Calculated properties

(110) NiF2, reaction Ni* + F* + CH3OH(g) → Ni(OCH3)* + HF(g) at a top Ni atom (originally bonded to 5 F), in-plane supercell area: 1.20 nm2 by RPBE//r2SCAN+rVV10 (remark: not checked against measurements) => reaction energy ΔE for taking up the ligand 0.20 eV
zinc blende gallium monoarsenide, substitutional Cr impurity at the Ga site, most stable configuration of each charge state by r2SCAN meta-GGA => elastic dipole P at charge +1, Fermi level at the valence band maximum, with P_ij = P δ_ij (positive for expansion of the host) 0.2 eV
Si(100)-(2×1) passivated with one Cl per dimer atom (two per dimer), etch step (*Ge)2(*SiCl)SiCl + Cl(g) → (*Ge)2SiCl2 + *SiCl• (Cl• breaking the Si-Si dimer bond; Ge in place of two of the site's Si neighbours), in-plane supercell area: 1.18 nm2 by RPBE//r2SCAN+rVV10 (remark: r2SCAN+rVV10 missed its lab check on barriers; its electronic state is in doubt; other bonds change too; semilocal DFT tends to lower or remove radicals' barriers; the etchant has already bound at the start; the path was followed in a higher electronic state; the saddle covers only part of the step; the saddle may be that of another motion) => E_TS − E_intermediate for the reverse step 0.35 eV
thermal ALD of W from Cp2WH2 and HCOOH (precursor first) on W(110), doses: 10 Pa for 2 s then 100 Pa for 10 s, with 5 s purges by a mean-field microkinetic model on RPBE//rev-vdW-DF2 (worse than guessing on published processes) (remark: this model missed its lab check; the precursor already loosens a ligand as it lands; the model has no sink for the precursor's carbon, so any that stays limits growth; saturation is unsure, as dense layers rebuild the surface; no growth of W, with solid C favoured; that may be false, as this functional puts deposition too far uphill) => net W loading per cycle at T = 100 °C 0.00 atoms/nm², net W loading per cycle at T = 200 °C 0.00 atoms/nm², net W loading per cycle at T = 300 °C 0.00 atoms/nm², net W loading per cycle at T = 400 °C 0.00 atoms/nm²
non-crystalline In–Ga–Zn oxide with [In]:[Ga]:[Zn] = 4:1:1, O atom (bonded to 3 In; 2.75 Å from the defect) at an O vacancy (charge +2; the missing O was bonded to 3 In; nearest metals In at 2.3 Å, In at 2.4 Å, In at 2.8 Å, In at 3.6 Å and In at 3.6 Å) by LAK on r2SCAN geometries (remark: such values missed their lab check; a learned potential made the glass; includes a lasting rearrangement of the glass) => C_Q (e²qQ/h) of ¹⁷O 4.22 MHz
the aqueous cleavage of the Si-O bond of Si(CH2NH2)(OH)2-OSiH3 (a cluster model of a low-k film or a silane's monolayer) by water (helped by H3PO4), 3 further explicit waters, etchant at 1 mol/L, associative path by LC-ωPBE-D3(BJ)/SMD//B3LYP-D4 (remark: this method missed its lab check) => Gibbs free energy of association of the separated reactants into the reactant complex at 25 °C -33.9 kJ/mol, free energy of the Si–O bond-forming transition state TS1 relative to the isolated reactants at 25 °C 4.2 kJ/mol, ΔG(INT1, adduct) at 25 °C relative to separated reactants 1.1 kJ/mol, ΔG of TS2 vs. separated reactants (H transfer, 25 °C) 13.1 kJ/mol, Gibbs free energy change from the separated reactants to the second intermediate, an adduct, at 25 °C 10.9 kJ/mol, relative Gibbs energy of TS3 (Si-O scission and H transfer, 25 °C, separated reactants = 0) 14.1 kJ/mol
non-crystalline In–Ga–Zn oxide with [In]:[Ga]:[Zn] = 2:3:1, O atom (bonded to 1 In and 2 Ga; 2.96 Å from the defect) at an O vacancy with one H 2.1 Å away (charge -1; as H on metal; the missing O was bonded to 1 In and 2 Ga; the metals nearest to the vacant site are Ga at 1.6 Å, Ga at 1.6 Å, In at 2.3 Å, Ga at 3.5 Å and Ga at 3.8 Å) by HSE06 on r2SCAN geometries (remark: such values missed their lab check; a learned potential made the glass; metals trap two of the electrons, and in HSE06 such forms are almost never as stable as charge +1; the sign means little, as η is near 1) => C_Q (e²qQ/h) of ¹⁷O 4.61 MHz
a-HfO2 surface prepared with 6.7 OH per nm² and then dosed to an uptake of 0.8 HF per nm², in-plane supercell area: 1.20 nm2 by rev-vdW-DF2//r2SCAN+rVV10 (remark: a rebuilt layer, which a real surface needn't reach; one patch of a glass that a learned potential made) => change in vacuum level on surface modification, aligned to the potential in the slab interior 0.10 eV